Computed values

short-circuited RhAl(110)/ZrO2(001)/RhAl(110) capacitor with a ferroelectric Pca2_1 film, 8 cation planes thick, CsCl-type RhAl strained to fit the film, abrupt single-domain model, polarization counted from cubic fluorite, at the interface that the polarization points away from by r²SCAN+rVV10 (remark: not checked against measurements) => N_contacts/A for Zr(film)–Rh(electrode) 8.8 per nm², min. contact length (film Zr to electrode Rh) 2.93 angstrom, mean contact distance d(Zr_film–Rh_electrode) 3.25 angstrom, N_contacts/A for Zr(film)–Al(electrode) 10.0 per nm², min. contact length (film Zr to electrode Al) 3.05 angstrom, mean contact distance d(Zr_film–Al_electrode) 3.27 angstrom